First-principles data

[r2SCAN+rVV10] WMg3P4 [P-1, #2]: density ρ = 4.38 g/cc, energy above the lowest-energy combination of other phases = 163 meV per atom, cohesive energy = 4.01 eV/atom, total DOS at the Fermi energy = 0.16 per eV per atom